Computed values

[r2SCAN+rVV10] layered hexagonal Al0.67Sc0.33N (layers constrained to be planar) doped with 6.25% Zn on the cation sublattice and charge-compensated by 2.08% vacancies on the N sublattice, stress-free, one quasi-random Al29Sc16Zn3N47 cell (remark: not checked against measurements): total energy difference with respect to the wurtzite phase = 77.6 meV per formula unit
[r2SCAN+rVV10] disordered RuO2 layer on Ru(0001), with 3.8 OH per nm² (a model of ruthenium's native oxide), tetrakis(dimethylamido)hafnium adsorbed on a full inhibitor layer of acetic acid (bound by AcOH + OH* → C2H3O2* + H2O; 3.8 per nm²), less one molecule per cell,, 1.57 nm² cell (remark: a better pose may have been missed; one patch of a glass that a learned potential made; the reference layer relaxed to a lower form): closest approach of the molecule's H to any surface Ru atom = 2.51 Å, z-position of the precursor Hf relative to the top heavy atom of the undisturbed layer = 0.3 Å, net Bader charge of the adsorbed molecule = 0.25 e
[r2SCAN-D4//ωB97X-D3(BJ)] gaseous MoEtCl, name: chloro(ethyl)molybdenum (remark: not checked against measurements): VIE = 7.94 eV, adiabatic ionization potential = 7.61 eV, E(neutral) − E(anion) with both at the neutral equilibrium geometry = 0.44 eV, adiabatic electron affinity (rearranged anion) = 1.01 eV
[PBE0-D3(BJ) on r2SCAN+rVV10 geometries] amorphous SiBCN with 8% H (modelled as Si28B24N54C8H10), reaction Si-C + H2 → Si-H + H-C of one molecule with one Si-C bond, at one 1.9 Å bond picked as typical, with the attacked Si bonded to 3 N and 1 C, and the leaving C to 2 B and 2 Si at angles of 99°, 107° and 119° to the bond (remark: not checked against measurements; the glass is a bond-switching model; this glass's gap and easiest reactions may be those of defects): initial-state energy (molecule next to the bond) referenced to the free gas and the bare glass = -0.21 eV
[r2SCAN] amorphous InGaO_x (In/Ga = 1/2), O atom (bonded to 1 In and 3 Ga; 3.66 Å from the defect) at interstitial H (charge +1; as a hydroxyl; nearest metals Ga at 2.5 Å, Ga at 2.6 Å, In at 2.7 Å, Ga at 2.7 Å and In at 2.9 Å) (remark: such values missed their lab check; a learned potential made the glass; includes a lasting rearrangement of the glass): electric quadrupole coupling constant C_Q of the O-17 nucleus = 4.00 MHz, EFG asymmetry parameter η = 0.76
[LAK on r2SCAN geometries] amorphous In-Ga-Zn oxide (In:Ga:Zn = 2:2:1), O atom (bonded to 2 In and 2 Ga at 1.85 to 2.57 Å), defect-free, quenched sample 7 (remark: such values missed their lab check; a learned potential made the glass): electric quadrupole coupling constant C_Q of the O-17 nucleus = -4.09 MHz
[LDA] a 5-layer stack of WSe2 in AbA BcB CbC AcA CbC stacking, sites lettered from the bottom, anions in capitals (remark: not checked against measurements): in-plane lattice constant held at the single-layer value = 3.252 Å, potential step (top vacuum minus bottom vacuum) = -67.5 mV, 2D sheet polarization normal to the plane (positive toward the top) = -0.598 pC/m
[RPBE on rescaled r2SCAN geometries] Cu (copper) (Fm-3m, No. 225), pair of substitutional Ru and Cl atoms on the Cu sublattice, 108-site supercell (remark: not checked against measurements; the interaction reaches far, so further shells and periodic images may matter; only an order of magnitude, with no vibrational entropy): common logarithm of the equilibrium pair formation constant at 100 °C (pairs over the product of unbound solutes, each normalised per host atom, at infinite dilution) = 2.3, common logarithm of the equilibrium pair formation constant at 400 °C (pairs over the product of unbound solutes, each normalised per host atom, at infinite dilution) = 1.9
[ωB97X-D3(BJ)] gaseous FeH2(CO)4⁻, doublet, rearranged, anion of: tetracarbonyldihydridoiron: shortest iron–hydrogen distance = 1.553 Å, shortest iron–carbon distance = 1.779 Å
[harmonic transition-state theory on optB88-vdW//rev-vdW-DF2] reaction Mo(CH2CHCH2)Cp(CO)2* → Mo(cyclo[CCHCHCHCH])(CH2CHCH2)(CO)2* + H* on Mo(110) precovered with 2.9 CH2CHCH2 per nm², 1.75 nm² cell (remark: the same calculation in rev-vdW-DF2 missed its lab check on clean surfaces' barriers; the layer rearranges into a higher form than its reference, and a lower one may exist; the search may have missed a lower arrangement of the layer; may be too fast, as any rise to the separated fragments isn't counted): log10(reaction probability per collision from the gas) at 300 °C, site blocking by the layer ignored = 0.0
[scalar-relativistic r2SCAN] pair of neutral Sr and La atoms in vacuum, lowest electronic state found, the interaction energy over the bare nuclei's repulsion (remark: not checked against measurements; r2SCAN's free La atom has a configuration that isn't the lowest in CCSD(T)): φ(r = 1.1 Å) = 0.00642, φ(r = 1.2 Å) = 0.00485, φ(r = 1.3 Å) = 0.00365, φ(r = 1.4 Å) = 0.00272, φ(r = 1.5 Å) = 0.00204, φ(r = 1.6 Å) = 0.00153
[r2SCAN] a-InGaZnO (In:Ga:Zn = 5:1:3), O atom (bonded to 2 In, 1 Ga and 1 Zn; 3.06 Å from the defect) at an O vacancy (charge +2; the missing O was bonded to 3 In and 1 Ga; nearest metals In at 2.3 Å, In at 2.3 Å, Ga at 2.5 Å, In at 2.6 Å and In at 3.4 Å) (remark: not checked against measurements; a learned potential made the glass; without the cell's charged background, about 0.2 eV higher per unit of positive charge; with the core hole its sign may differ): initial-state chemical shift of the O 1s binding energy from its mean in the defect-free film = -0.09 eV, initial-state O 1s core-level binding energy shift relative to the same atom in the defect-free structure = -0.12 eV